Calculated properties

- rutile tin dioxide(100) surface (space group P4_2/mnm), thickness t = 9.5 Å: PET-OMAD-S (machine-learned potential) E_surf 1.29 J/m^2
- ZrMoN2 (space group P-6m2), (11-20) surface, 4.5 Å film: PBEsol E_surf 1.89 J/m^2
- IrPtAl3(11-20) surface (space group P3m1), thickness t = 8.4 Å: WC (remark: doubtful: it includes the strain energy of another functional's geometry) E_surf 1.76 J/m^2
- NiFe (space group Cmmm), (010) surface, 10.8 Å film: MEAM (force field) E_surf 2.09 J/m^2
- CrFe4(100) surface (space group C2/m), thickness t = 11.4 Å: PBEsol E_surf 3.02 J/m^2
- orthorhombic cobalt monophosphide(100) surface, thickness t = 7.5 Å: vdW-DF2 E_surf 1.61 J/m^2
- Hf3TiC4(11-20) surface (space group R-3m), thickness t = 6.4 Å: LDA E_surf 3.90 J/m^2
- SrCu2Ga(11-20) surface (space group R-3m), thickness t = 4.2 Å: PET-MAD-S 1.6 (machine-learned potential) E_surf 1.02 J/m^2